DFT-HSE06 predicts that tetragonal germanium(IV) selenide (I-42d) has a ΔE<sub>f</sub> of -0.31 eV per atom. In the lab, GeSe2 (phase not stated) shows a formation enthalpy of -90 kJ/mol (298 K).
r2SCAN+rVV10 gives hexagonal cadmium(II) telluride (P6<sub>4</sub>22) a ΔE<sub>f</sub> of -0.45 eV per atom. Measurements on CdTe (zincblende, F-43m) find a formation enthalpy of -22.1 kcal/mol.
r2SCAN+rVV10 predicts that orthorhombic Al<sub>6</sub>Sb<sub>4</sub>Te<sub>3</sub> (Imm2) has a ΔE<sub>f</sub> of -0.31 eV per atom.
DFT-r2SCAN gives hexagonal ScHSe (P-6m2) a ΔE<sub>f</sub> of -1.41 eV per atom.
DFT-r2SCAN predicts that orthorhombic La<sub>2</sub>BiSbO<sub>4</sub>Se<sub>2</sub> (Amm2) has a ΔE<sub>f</sub> of -2.25 eV per atom.
DFT-r2SCAN gives TiPt5Hg2 (P4/mmm) a ΔE<sub>f</sub> of -0.47 eV per atom.
DFT-HSE06 gives monoclinic ScGa<sub>2</sub>O<sub>4</sub> (C2/m) a ΔE<sub>f</sub> of -2.51 eV per atom.
rev-vdW-DF2 predicts that trigonal GeSb<sub>2</sub>B<sub>6</sub>N<sub>6</sub>Te (P3) has a ΔE<sub>f</sub> of -0.99 eV per atom.